compound	symmetry	functional	MCA constant [MJ/m³]	magnetocrystalline anisotropy energy [meV per magnetic atom]
Co2MnV	P4/mmm	r2SCAN+SOC	-0.0032	-0.0002
Cu7Co	Fm-3m	r2SCAN+SOC	0.10	0.059